Computed values

| Crystal | Space group | Case | Functional | Remark | Result |
|---|---|---|---|---|---|
| single Ag atom on suspended graphene with one C vacancy and N substituted at all 3 rim sites | - | at its final position after adsorption | r2SCAN+rVV10 | - | Bader partial charge of silver 0.65 e; local magnetic moment on the Ag atom from Hirshfeld partitioning 0.00 Bohr magnetons; total spin magnetic moment 0 Bohr magnetons; r_min(Ag–N) 2.28 angstrom |
| a-SiO2 (4.1 OH/nm²) | - | reaction O-H* + HfI4 → O-HfI3* + HI at a full inhibitor layer of (dimethylamino)trimethylsilane (bound by SiMe3(NMe2) + H* → SiC3H9* + C2H7N; 2.8 per nm²), A = 1.45 nm², P = 10 Pa | transition-state theory on ωB97M-V//r2SCAN+rVV10 | not checked against measurements; an unconfirmed saddle; one patch of a glass that a learned potential made; the slab has a lower form; with estimated vibrations | Arrhenius activation energy referenced to the adsorbed state at 250 °C 1.70 eV; log k (base 10, k in s⁻¹) for the surface reaction from the adsorbed state at 250 °C -3.4; log10 of the back-reaction rate constant in s⁻¹ at 250 °C 7.3; decadic logarithm of the reaction probability per incident molecule at 250 °C -16.9 |
| p(2×1)-O/Mo(110) (0.5 ML, threefold hollow) | - | Ti atom (in Cl2Ti; bonded to 2 Cl, and to 2 O and Mo of the surface) of reacted TiCl4 (split into Cl2Ti (on Mo and O) and 2 × Cl (on Mo)), surface coverage 0.89 nm⁻² | r2SCAN+rVV10 | other products may be lower | d_min(Ti–Cl) 2.21 angstrom; maximum bond distance r_max(Ti–Cl) 2.33 angstrom; shortest Ti–O_surf bond distance 1.78 angstrom; d_max(Ti–O) to the surface 1.93 angstrom; d(Ti–Mo_surf) 3.13 angstrom; vertical position with respect to the top non-H surface atom prior to adsorption 1.3 angstrom |
| amorphous Al2O3 with 7.2 OH per nm² | - | reaction C3H7Cl2Si* + H2 → C3H8Cl2Si + H* at a full inhibitor layer of trichloro(propyl)silane (bound by Si(nPr)Cl3 + H* → SiC3H7Cl2* + HCl; 2.7 per nm²), 1.11 nm² cell, gas at 10 Pa | transition-state theory on optB88-vdW//r2SCAN+rVV10 | r2SCAN+rVV10 missed its lab check on layers' densities and losses; a higher saddle may lie on the way; one patch of a glass that a learned potential made; other bonds change too; the slab has a lower form | Arrhenius activation energy referenced to the adsorbed state at 250 °C 2.19 eV; log k (base 10, k in s⁻¹) for the surface reaction from the adsorbed state at 250 °C -11.0; log10 of the back-reaction rate constant in s⁻¹ at 250 °C 5.3; decadic logarithm of the reaction probability per incident molecule at 250 °C -23.0 |
| a free-standing (0001) film of 4 cation layers cut from wurtzite (P63mc) AlN | - | bare, faces named by its polarization as cut | r2SCAN+rVV10 | not checked against measurements; the film left that phase as it relaxed, and what it became depends on the search | mean bond distance from N to its 3 nearest-neighbor cations at the surface the polarization points toward 1.79 angstrom; average Bader charge of N_3c on the P+ surface -2.40 e |
| the reaction O2* → 2 O* on Ru(0001) precovered with 5.9 C2H5 per nm² | - | 1.02 nm² cell | rev-vdW-DF2 | not checked against measurements; an adsorbed state may be short-lived | reaction energy with each species adsorbed separately -3.91 eV |
| Cu2O(100) with 5.6 bridging OH/nm² (model of native copper oxide) | - | reaction [C4H9O3P]H* + Ru(EtCp)2 → [C4H9O3P]Ru(EtCp)* + EtCpH (Ru(EtCp)2 = bis(ethylcyclopentadienyl)ruthenium) at a full inhibitor layer of butylphosphonic acid (bound by BuPO3H2 + OH* → PC4H10O3* + H2O; 5.6 per nm²), less one molecule per cell,, A = 1.43 nm², P = 10 Pa | transition-state theory on HSE06-D3(BJ)//r2SCAN+rVV10 | not checked against measurements; from a constrained structure, not a true saddle; the final products' energy is unknown; the reference layer relaxed to a lower form; with estimated vibrations | log10(r_net / s⁻¹) per site at 150 °C, competing reactions neglected -56.2; log10(r_net / s⁻¹) per site at 250 °C, competing reactions neglected -45.5; log10(r_net / s⁻¹) per site at 350 °C, competing reactions neglected -38.2 |
| MgO | Fm-3m, no. 225 | O-vacancy-assisted migration of O-site C, path: the lowest for long-range travel, charge 0 | r²SCAN | a change of spin could lower the barrier; the supercell may bias an open shell's anisotropy; not checked against measurements | strain derivative of the migration barrier for biaxial strain in the (001) plane (tensile positive), minimum over orientations -186 meV/%; maximum ∂Em/∂ε_biax over orientations, (001) plane, tensile strain positive -99 meV/%; smallest signed change in migration barrier per unit tensile strain over all orientations, uniaxial stress along [110] -147 meV/%; largest (most positive) strain coefficient of the migration energy among orientations, under uniaxial tension along [110] -19 meV/% |
| glassy AlF3 | - | reaction Al(HCOO)* + F* + HCOOH(g) → Al(HCOO)2* + HF(g) at a top Al atom (originally bonded to 5 F), 1.39 nm² slab cell | RPBE//r2SCAN+rVV10 | not checked against measurements; a state may be metastable; one site of one small amorphous model | reaction energy of the ligand's uptake 0.62 eV |
| HfZrO4 | Pc, no. 7 | Co replacing Hf (Co_{Hf}), total magnetic moment 2 μB for q = +1 and 3 μB for q = 0, metastable configuration at q = 0 | HSE | the same atoms are lower as another defect; the carrier changes its orbital on the way; a real capture probably passes through an excited state; the host also self-traps holes; from an extrapolated curve; such barriers missed their lab check, and real ones can be far lower | classical activation energy for hole capture at charge 0, from the CC diagram 0.05 eV |
| H_i in a-In-Ga-Zn-O (In:Ga:Zn = 5:1:6) | - | -1 charge state, OH with O bonded to Zn (2.05 Å) and In×2 (2.37/2.41 Å), d(H···O) = 2.22 Å to the next O | r²SCAN | a learned potential made the glass; this method's wavenumbers just missed their lab check | O-H stretching vibration wavenumber without anharmonic correction 3666 1/cm; length of the O–H bond 0.970 angstrom; Bader net charge on hydrogen 0.55 e |
| gaseous IrOI2⁻ | - | triplet, anion of: diiodooxoiridium | ωB97M-V//ωB97X-D3(BJ) | the singlet is spin-contaminated, so the true gap is probably about twice this | S–T gap E_singlet − E_triplet (without ZPVE) 0.25 eV |